Q: What does GGA-PBEsol give for the Sb(Ir) defect in NiAs-type IrSn (with 5.56% antimony)?
A: The density of states within about 0.4 eV of the Fermi level is 0.460 states/eV per atom.

Q: What does r²SCAN give for the Ag(Cu) defect in MgPd₉Cu₂ (P4/mmm) (1 out of 8)?
A: The density of states within about 0.4 eV of the Fermi level is 0.847 states/eV per atom.

Task: estimate the AM05 result for the In(Ga) defect in Nb₆PdGa (Pm-3) (1 out of 4).
Answer: density of states within about 0.4 eV of the Fermi level 1.187 states/eV per atom

Task: estimate the optB88-vdW result for the neutral N(C) defect in Nb₂MoCN₂ (P3m1) (24 atoms/cell).
Answer: density of states within about 0.4 eV of the Fermi level 0.180 states/eV per atom

Task: estimate the r²SCAN result for the neutral v(Hf) defect (next to 8 Zn) in Hf₄IrZn₃ (Pmmm) (32 atoms/cell).
Answer: density of states within about 0.4 eV of the Fermi level 0.498 states/eV per atom

Task: estimate the AM05 result for Co substituting for Fe in Zr3FeSi3 (C2/m) (1 in 6).
Answer: density of states within about 0.4 eV of the Fermi level 0.552 states/eV per atom

Task: estimate the mBEEF result for the neutral Si(Pt) defect in Ca₂PtSi (R3m) (28 atoms/cell).
Answer: density of states within about 0.4 eV of the Fermi level 0.593 states/eV per atom

Q: What does vdW-DF2 give for the Cu(Pd) defect (4-fold site) in MgLa₂Pd₃As₄ (C222) (1 out of 9) (remark: doubtful: it relaxed to a cell whose proportions differ from the given one's by over 8%)?
A: The density of states within about 0.4 eV of the Fermi level is 0.324 states/eV per atom.

Q: What does GGA-PBEsol give for CaLa₂Bi₉ (P4/mmm)?
A: The density of states within about 0.4 eV of the Fermi level is 0.532 states/eV per atom.

Task: estimate the r²SCAN result for a neutral Ga interstitial in Ba2AgGa4Ge3 (P-4m2) (30-atom cell).
Answer: density of states within about 0.4 eV of the Fermi level 0.309 states/eV per atom

Q: What does GGA-PBEsol give for the neutral v(Ni) defect (site 5 of 5) in MnPt₃Ni₈ (P2/m) (24 atoms/cell)?
A: The density of states within about 0.4 eV of the Fermi level is 1.479 states/eV per atom, the spin polarisation near the Fermi level is -29.57 %, the net spin moment of the cell is 17.18 μB and the largest spin moment on one atom is 3.259 μB.

Task: estimate the HSE result for Sr₂CaPt₈Pd (C2/m).
Answer: density of states within about 0.4 eV of the Fermi level 0.486 states/eV per atom